Simulation summary

## CsRb2F3 (space group Immm, orthorhombic)
DFT-r2SCAN results
average Bader charge of Cs: 0.89 e
average Bader charge of Rb: 0.88 e
average Bader charge of F: -0.89 e

## Tl2ZnPdF6 (space group P4/mmm, tetragonal)
DFT-r2SCAN results
Tl 6s electron count per atom (filled states): 1.9
mean energy of the filled thallium 6s states measured from the valence band edge: -2.70 eV
Tl 6p electron count per atom (filled states): 0.4
mean energy of the filled thallium 6p states measured from the valence band edge: -4.07 eV
Zn 3d electron count per atom (filled states): 10
mean energy of the filled zinc 3d states measured from the valence band edge: -4.65 eV

## Sc4InGaO (space group Cmcm, orthorhombic)
DFT-r2SCAN results
EFG Vzz (In): -2.58 ×10²¹ V/m²
quadrupole asymmetry parameter for indium: 0.13
absolute value of eQV_zz/h at the indium nucleus: 48.2 MHz
highest-frequency In NQR line: 8.02 MHz
EFG Vzz (Ga): -2.17 ×10²¹ V/m²
quadrupole asymmetry parameter for gallium: 0.07

## LaTaNbRu2 (space group I-4m2, tetragonal)
DFT-r2SCAN results
B0: 142 GPa

## CsCrO3F (space group Cc)
DFT-r2SCAN results
r2SCAN Eg w/o SOC: 3.18 eV

## LiUBr5 (space group C2/c, monoclinic)
r²SCAN+U results
valence band edge splitting ΔEv between spin channels: 0.64 eV
fully spin-polarised energy range at the bottom of the conduction band: 1.03 eV

## VO(OH)2 (space group C2/c, monoclinic)
r²SCAN+U+rVV10 results
B/G: 1.64
P-wave velocity VP: 6.60 km s⁻¹
vt: 3.82 km s⁻¹
Debye sound velocity vD: 4.24 km s⁻¹
ΘD: 623 K
minimal lattice thermal conductivity (k_min): 1.9 W/(m·K)

## LaCu9Si4 (space group I4/mcm, tetragonal)
DFT-r2SCAN results
La 5d electron count per atom (filled states): 2.5
barycentre of the filled part of the La 5d band referenced to the Fermi energy: -3.08 eV
La 4f electron count per atom (filled states): 0.2
barycentre of the filled part of the La 4f band referenced to the Fermi energy: -2.45 eV
Cu 3d electron count per atom (filled states): 9.7
barycentre of the filled part of the Cu 3d band referenced to the Fermi energy: -3.91 eV

## Tl3TmY2Te6 (space group C2/m, monoclinic)
r²SCAN+rVV10 results
electron band mass: 0.60 m0

## Mg2In2Sn (space group C2/c, monoclinic)
DFT-r2SCAN results
average Bader charge of Mg: 1.47 e
average Bader charge of In: -0.66 e
average Bader charge of Sn: -1.63 e

## NaRhGeO4 (space group Imma, orthorhombic)
r²SCAN + SOC results
spin splitting of the valence band: 0.00 meV
linear-in-k valence-band spin-splitting parameter: 0.00 eV Å
SOC-induced conduction-band spin splitting: 0.00 meV
conduction band spin splitting parameter αc: 0.00 eV Å

## Cd4BeTe5 (space group I-4, tetragonal)
r²SCAN+rVV10 shifted to the HSE06 gap results
theoretical onset–gap separation (E_onset − E_gap): 0.04 eV
photon energy hν at the 10 per micron onset of direct absorption: 3.06 eV
absorption coefficient at 589 nm from direct transitions: 2.1 per μm
ideal solar cell efficiency for a 0.5 μm thick absorber with direct absorption only: 21.4 %

## NiSe (space group R-3m, rhombohedral)
r²SCAN+rVV10 results
interband ε2 at 0.5 eV: 34
interband ε2 at 0.75 eV: 31
interband ε2 at 1 eV: 32
interband ε2 at 1.25 eV: 17
interband ε2 at 1.5 eV: 15
interband ε2 at 2 eV: 13

## BaCu2V2O8 (space group I-42d, tetragonal)
DFT-r2SCAN results
B/G: 1.70
P-wave velocity VP: 4.90 km s⁻¹
vt: 2.81 km s⁻¹
Debye sound velocity vD: 3.12 km s⁻¹
ΘD: 397 K
minimal lattice thermal conductivity (k_min): 1.1 W/(m·K)

## C4H5CdClN2O3 (space group P2_1/c, monoclinic)
r²SCAN + SOC results
spin splitting of the valence band: 0.00 meV
linear-in-k valence-band spin-splitting parameter: 0.00 eV Å
SOC-induced conduction-band spin splitting: 0.00 meV
conduction band spin splitting parameter αc: 0.00 eV Å

## NiZrF6 (space group Fm-3m)
r²SCAN+U results
EFG Vzz (Ni): 0.00 ×10²¹ V/m²
EFG Vzz (Zr): -0.01 ×10²¹ V/m²
quadrupole asymmetry parameter for zirconium: 0.00
absolute value of eQV_zz/h at the zirconium nucleus: 0.044 MHz
highest-frequency Zr NQR line: 0.013 MHz
EFG Vzz (F): 8.07 ×10²¹ V/m²

## Ba2Mg2P3 (space group C2/m, monoclinic)
r²SCAN+rVV10 shifted to the HSE06 gap results
long-wavelength refractive index: 2.83
electronic part of the relative permittivity (εel): 8.01
real refractive index (589 nm): 3.38
optical anisotropy Δn in the long-wavelength limit: 0.092
birefringence value (Δn) at λ = 589 nm: 0.475
photon energy hν at the 1 per micron onset of direct absorption: 1.07 eV

## Y4Pt3Cu (space group Pm, monoclinic)
DFT-r2SCAN results
reflection dip wavelength λ_dip: 560 nm
minimum reflectance of the dip: 43 %

## C6H6N4O3Pb (space group P21/c)
r²SCAN+rVV10 results
O 2p electron count per atom (filled states): 4.8
mean energy of the filled oxygen 2p states measured from the valence band edge: -4.10 eV
N 2p electron count per atom (filled states): 3.3
mean energy of the filled nitrogen 2p states measured from the valence band edge: -4.54 eV
H 1s electron count per atom (filled states): 0.6
mean energy of the filled hydrogen 1s states measured from the valence band edge: -6.69 eV

## Rb2PaI4Br2 (space group C2/m, monoclinic)
r²SCAN+rVV10 shifted to the HSE06 gap results
long-wavelength refractive index: 1.82
electronic part of the relative permittivity (εel): 3.32
real refractive index (589 nm): 1.86
optical anisotropy Δn in the long-wavelength limit: 0.044
birefringence value (Δn) at λ = 589 nm: 0.050
νd: 31

## C10H12AgF3N2O2 (space group P-1, triclinic)
r²SCAN+rVV10 results
hole effective mass at 3° from [1−10]: 1.8 m0
hole mass 3° off the ab-plane normal: 3.2 m0

## MgHfPt2 (space group P4/mmm, tetragonal)
DFT-r2SCAN results
unscreened free-electron (Drude) plasma energy: 6.66 eV
minimum Drude plasma frequency over polarization directions: 6.43 eV
lowest bulk plasmon energy: 12.70 eV
quasi-static Q_LSPR (−ε1/ε2) at 633 nm: 0.51
solar-weighted absorptance of an optically thick sample: 35 %
T_lum (film thickness 10 nm): 40 %

## W3MoSe4S4 (space group P-6m2)
r²SCAN+rVV10 results
electron band mass: 0.64 m0

## CaLa2Pd9 (space group R-3m, rhombohedral)
DFT-r2SCAN results
unscreened free-electron (Drude) plasma energy: 2.72 eV
minimum Drude plasma frequency over polarization directions: 1.49 eV
lowest bulk plasmon energy: 9.36 eV
quasi-static Q_LSPR (−ε1/ε2) at 633 nm: 0.17
solar-weighted absorptance of an optically thick sample: 43 %
T_lum (film thickness 10 nm): 26 %

## MnCr3O8 (space group Cmc2_1, orthorhombic)
r²SCAN+U results
electron band mass: 7.00 m0

## InRh4S8 (space group F-43m, cubic)
DFT-r2SCAN results
ε′(633 nm): 13
ε2 at 633 nm: 7.4

## MgGaAlTe4 (space group I-4, tetragonal)
r²SCAN+rVV10 results
conduction-band density-of-states effective mass: 0.48 m0
conduction-band effective DOS at room temperature: 8.4e+18 cm^-3
energy separation to the next conduction band: 0.72 eV
hole effective mass: 0.85 m0
hole DOS mass mdh: 2.4 m0
NV (300 K): 9.5e+19 cm^-3

## C6H15AgF6N3P (space group P-1, triclinic)
r²SCAN+rVV10 results
mh* (∥ a): 0.92 m0

## RbAgCrO4 (space group P31c, trigonal)
DFT-HSE06 results
theoretical electronic band gap: 3.57 eV

## CaZn2Sn2 (space group C2/m, monoclinic)
DFT-r2SCAN results
interband ε2 at 3 eV: 24
interband ε2 at 5 eV: 5.0

## Tl2PtTe3O12 (space group R-3m)
DFT-HSE06 results
theoretical minimum direct band gap: 3.10 eV
theoretical fundamental gap including spin–orbit effects: 3.03 eV
theoretical Eg^dir (with SOC): 3.05 eV

## Li4Co3O7 (space group P-1, triclinic)
r²SCAN+U results
Co 3d electron count per atom (filled states): 7.1
mean energy of the filled cobalt 3d states measured from the valence band edge: -2.65 eV
O 2p electron count per atom (filled states): 5.1
mean energy of the filled oxygen 2p states measured from the valence band edge: -3.25 eV